Computed values

Formula & Space group & Case & Method & Remark & Result \\
\hline
zeta-Cu$_{10}$Sn$_3$ & P6$_3$/m, hexagonal & Bi at the Sn position (BiSn), substituted fraction x = 1/6 & HSE & - & density of states N(E) averaged over approximately E$_F$ ± 0.4 eV 0.189 states/eV per atom \\
stibnite antimony sulfide & Pnma, orthorhombic & freestanding sheet, 2 ML & HSE06@PBE & - & EA 3.9 eV \\
YAuAgIn & - & slab model of the (110) surface, roughly 10 Å in thickness, outermost Ag sites occupied by Pd & GGA-PBEsol & - & theoretical band gap E$_g$ 0.0 eV \\
orthorhombic ZrTi$_2$Pd$_5$ & Imm2, orthorhombic & - & GGA-PBEsol & - & density of states N(E) averaged over approximately E$_F$ ± 0.4 eV 0.717 states/eV per atom; maximum phonon frequency at Γ (simulation cell) 258.9 1/cm \\
orthorhombic Zr$_3$Rh$_2$PdAlIn$_2$ & Amm2, orthorhombic & - & DFT-LDA & - & density of states N(E) averaged over approximately E$_F$ ± 0.4 eV 0.519 states/eV per atom \\
Mg3Sc4Cu & P4/mmm & - & DFT-LDA & - & density of states N(E) averaged over approximately E$_F$ ± 0.4 eV 1.137 states/eV per atom \\
Ta3W4Mo & P4/mmm & (110) surface, 4.5 Å film & HSE & - & theoretical band gap E$_g$ 0.0 eV \\
tetragonal Hf$_3$Ru$_2$Ir(110) surface & P4/mmm, tetragonal & 9.2 Å thick & GGA-PBEsol & - & surface formation energy 2.1 J/m2 \\
tetragonal Co$_2$Ni(001) surface & I4$_1$/amd, tetragonal & 10.3 Å thick & HSE & doubtful: it includes the strain energy of another functional's geometry & surface formation energy 1.3 J/m2 \\
TaNi4Al5 & P4/mmm & (110) surface, 6.0 Å film & HSE & - & E$_{vac}$ − E$_F$ 4.7 eV \\
monoclinic InBiS & C2/m, monoclinic & freestanding sheet, 1 monolayer & HSE06+D3 & - & E$_{vac}$ − E$_{VBM}$ 5.1 eV \\
tetragonal ordered Cs$_{0.5}$Rb$_{0.5}$H & P4/mmm, tetragonal & neutral Cs self-interstitial (Cs$_{\mathrm{i}}$), 32-atom supercell & DFT-LDA & doubtful: the moment doesn't fit the electron count, so bands are partly filled on this k-mesh & total spin magnetic moment of the cell 0.808 μ_B; max. atomic spin moment m$_s$ 0.180 μ_B \\
LaZnSi & Cmcm & - & rev-vdW-DF2 & - & density of states N(E) averaged over approximately E$_F$ ± 0.4 eV 0.613 states/eV per atom \\
hexagonal YPd$_2$Al & P6$_3$/mmc, hexagonal & neutral Y-on-Pd antisite defect (YPd), 32-site supercell, all Δμ = 0 relative to the elemental phases & LAK & doubtful: it includes the strain energy of another functional's geometry & defect formation energy 3.2 eV \\
hexagonal BaPtZn & P6$_3$/mmc, hexagonal & neutral Zn-on-Pt antisite defect (ZnPt), 36-atom supercell & BEEF-vdW & - & density of states N(E) averaged over approximately E$_F$ ± 0.4 eV 0.476 states/eV per atom \\
kesterite CZTS & - & Cr at the Zn position (CrZn), substituted fraction x = 1/4 & r2SCAN+rVV10 & - & total spin magnetic moment of the cell 4 μ_B; max. atomic spin moment m$_s$ 3.507 μ_B \\
triclinic WMo$_2$VTe$_8$ & P1, triclinic & neutral Te-on-Mo antisite defect (Te$_{\mathrm{Mo}}$) (site 1 of 2), 24-atom supercell & rVV10 & doubtful: it relaxed to a cell whose proportions differ from the given one's by over 8% & density of states N(E) averaged over approximately E$_F$ ± 0.4 eV 0.596 states/eV per atom; spin polarization P close to the Fermi level -2.57 %; total spin magnetic moment of the cell 0.470 μ_B; max. atomic spin moment m$_s$ 0.248 μ_B \\
tetragonal CsRbVF$_2$Br$_4$ & I-4m2, tetragonal & - & LDA+U & - & max. atomic spin moment m$_s$ 1.027 μ_B \\
cubic WRu$_2$Al(110) surface & Fm-3m, cubic & 10.7 Å thick & BLYP & - & density of states N(E) averaged over approximately E$_F$ ± 0.2 eV 0.603 states/eV per atom \\
monoclinic Li$_2$MgZrSe$_2$S$_2$ & P2/m, monoclinic & - & HSE & doubtful: it includes the strain energy of another functional's geometry & formation energy -1.5 eV per atom \\
Nb8Mo & - & (110) film, about 14 Å thick, with Ta for the outermost Nb & HSE & - & E$_{vac}$ − E$_F$ 4.9 eV \\
orthorhombic SrPtH$_4$ & Immm, orthorhombic & Ag at the Pt position (AgPt), substituted fraction x = 1/6 & r²SCAN & - & ΔE$_{sub}$ 3.5 eV \\
orthorhombic MgPb$_4$S$_5$ & Immm, orthorhombic & neutral vacancy on the S sublattice (VS) (site 3 of 3), 30-site supercell, all Δμ = 0 relative to the elemental phases & DFT-LDA & doubtful: it includes the strain energy of another functional's geometry & defect formation energy 2.7 eV \\
tetragonal Nb$_4$VIr$_5$(101) surface & P4/mmm, tetragonal & 11.2 Å thick & r2SCAN+SOC & - & density of states N(E) averaged over approximately E$_F$ ± 0.2 eV 0.787 states/eV per atom \\